Calculations on the gas-phase reaction Sc(N(CH3)2)3 → ScH(N(CH3)2)2 + CH3NCH2 with rev-vdW-DF2//PBE0-D3(BJ) (remark: not checked against measurements) yield a reaction enthalpy at 298 K of 185.5 kJ/mol.
Calculations on the gas-phase reaction Al(CH3CH(CH2)CH3)2(Me-amd) → Al(CH3CH(CH2)CH3)(Me-amd)(CH3) + CH3CHCH2 (Me-amd: N,N'-dimethylacetamidinate) with r2SCAN-D4//PBE0-D3(BJ) (remark: the same calculation in ωB97M-V missed its lab check) yield a reaction enthalpy at 298 K of 79.1 kJ/mol.
With PW6B95-D3(BJ)//ωB97X-D3(BJ), we obtain for the gas-phase reaction H2O + Si(OH)3(Si(OH)3) → SiH(OH)3 + Si(OH)4 (second reactant: a molecular model of an oxygen vacancy, which is an Si-Si bond; surface modeled: silica) (remark: not checked against measurements) a reaction enthalpy at 298 K of -133.6 kJ/mol.
With ωB97M-V//PBE0-D3(BJ), we obtain for the gas-phase reaction V(iBu)4 → VH(iBu)3 + Me2C=CH2 (remark: not checked against measurements) a reaction enthalpy at 298 K of 104.3 kJ/mol, a Gibbs energy of reaction at 298 K and 1 bar of 53 kJ/mol, a Gibbs energy of reaction at 500 K and 1 bar of 16 kJ/mol and a Gibbs energy of reaction at 700 K and 1 bar of -22 kJ/mol.
With ωB97M(2)//PBE0-D3(BJ), we obtain for the gas-phase reaction InCl2(NHiPr) → InCl2(NH2) + propene (remark: not checked against measurements) a reaction enthalpy at 298 K of 69.8 kJ/mol.
Calculations on the gas-phase reaction Al(NHtBu)3 → Al(NH2)(NHtBu)2 + Me2C=CH2 with ωB97M(2)//PBE0-D3(BJ) (remark: not checked against measurements) yield a reaction enthalpy at 298 K of 57.1 kJ/mol.
Calculations on the gas-phase reaction ZnH(nPr) → ZnH2 + propene with r2SCAN-D4//PBE0-D3(BJ) (remark: not checked against measurements) yield a reaction enthalpy at 298 K of 97.7 kJ/mol.
Calculations on the gas-phase reaction Al(dmap)I2 → Al(dmap)I + I (dmap: 1-dimethylamino-2-propoxide) with PBE0-D3(BJ) (remark: not checked against measurements) yield a reaction enthalpy at 298 K of 358.2 kJ/mol and a reaction entropy at 298 K and 1 bar of 141 J/(mol K).